Calculated properties

amorphous InGaZnO4, O atom (neighbours Zn at 1.84 Å (which has 3 O), Zn at 1.97 Å (5 O), In at 2.08 Å (5 O); 2.98 Å from the defect) at an O vacancy holding one H (charge +1; as H on metal; the missing O was bonded to 2 In, 1 Ga and 1 Zn; nearest metals Ga at 1.7 Å, In at 2.4 Å, Zn at 2.6 Å, In at 2.8 Å and Zn at 3.2 Å) by r2SCAN (remark: not checked against measurements; a learned potential made the glass; without the cell's charged background, about 0.2 eV higher per unit of positive charge; with the core hole its sign may differ) -> initial-state O 1s core-level shift (CLS) from the mean O binding energy in the defect-free film -0.25 eV, initial-state O 1s core-level shift (CLS) from the same atom's binding energy in the pristine structure 0.43 eV